According to ωB97X-D3(BJ), the ligand-exchange pathway from MoF5 + AlH(CH3)2 to MoHF4 + Al(CH3)2F in the gas phase has a new Mo–H bond length in the first product of 1.65 Å, a Mo–H Mayer bond order in the first product (new bond) of 0.97, a Hirshfeld partial charge on the Mo atom of the first product of 0.96 e, a length of the newly formed Al–F bond in the second product of 1.67 Å, a Mayer bond order between the newly bonded Al and F atoms in the second product of 1.06 and a partial atomic charge of aluminum in the second product (Hirshfeld method) of 0.65 e.